[PET-OMAD-S (machine-learned potential)] ScGaN₂ (P3m1, #156), (11-20) slab, slab thickness = 10.1 Å: surface formation energy = 1.39 J/m2
[PET-OMat-S (machine-learned potential)] NiAs-type MnSb (P63/mmc), (10-10) surface, 7.1 Å film: surface formation energy = 0.77 J/m2